Simulation summary

We ran PBEsol on FeScLa₂O₆ (space group No. 123) and found that its DOS near E_F (about ±0.2 eV) is 0.397 states/eV per atom. When OsLiO₃ (space group No. 167) is calculated with r2SCAN, the DOS near E_F (about ±0.2 eV) is 0.521 states/eV per atom. We ran PBE on a two-dimensional structure of NbS₂ and found that its DOS near E_F (about ±0.2 eV) is 0.623 states/eV per atom and its average in-plane Young's modulus Y_2D is 85.00 N/m. When Mo2Co3Ni3 (space group P4mm) is calculated with PBE, the DOS near E_F (about ±0.2 eV) is 1.200 states/eV per atom. We ran LDA on Ru₂WTa (space group No. 47) (under 20 GPa pressure) and found that its DOS near E_F (about ±0.2 eV) is 0.931 states/eV per atom and its mean magnitude of the group velocity on the Fermi surface is 4.769 10⁵ m/s. When CoLa₂SiO₆ (space group No. 123) is calculated with WC, the DOS near E_F (about ±0.2 eV) is 0.264 states/eV per atom, the spin polarisation of the electronic states near the Fermi level is -68.84 % and the maximum spin magnetic moment on a single atom is 1.487 μ_B. When SrCuHfO4 (space group I4mm) is calculated with AM05, the DOS near E_F (about ±0.2 eV) is 0.102 states/eV per atom. We ran PBE on ordered InP₀.₅Sb₀.₅ (space group No. 21) and found that its DOS near E_F (about ±0.2 eV) is 0.439 states/eV per atom and its mean magnitude of the group velocity on the Fermi surface is 8.571 10⁵ m/s. When SnIn₃Ag₃Sb (space group No. 25) ([010] axis strained uniaxially by +1.2%) is calculated with PBEsol, the DOS near E_F (about ±0.2 eV) is 0.374 states/eV per atom and the tension-positive uniaxial stress is 0.846 GPa. We ran LDA on AlAuI₄ (space group No. 166) and found that its DOS near E_F (about ±0.2 eV) is 0.804 states/eV per atom. We ran PBEsol on NiPd₂RuSi₄ (space group No. 6) ([100] axis strained uniaxially by +2.4%) and found that its DOS near E_F (about ±0.2 eV) is 0.233 states/eV per atom, its E(ε) − E(0) is 4.109 meV/atom and its tension-positive uniaxial stress is 4.230 GPa. When Sn₃Ni₃Sb (space group No. 8) (+0.5% biaxial strain parallel to (100)) is calculated with PBE, the DOS near E_F (about ±0.2 eV) is 0.459 states/eV per atom, the E(ε) − E(0) is 0.416 meV/atom and the average in-plane stress (tensile positive) is 0.763 GPa.